Computed values

Q: What does DFT-r2SCAN give for an ordered alloy with manganese at a site fraction x = 1/8 on the gallium sublattice of gallium(III) arsenide (space group F-43m, no. 216) (neutral Ga7MnAs8 supercell, space group F-43m) (remark: good to about 1 Å³)?
A: The volume change per Mn atom relative to the pure host is 1.6 Å^3.